When HfZr2Se6 (P-3m1) (at 2 GPa) is calculated with DFT-PBE, the theoretical band gap E<sub>g</sub> is 0.00 eV.
We ran PW91 on Sr2HfTiO6 (P4/mmm) and found that its cell volume per atom is 13.3 Å³ per atom.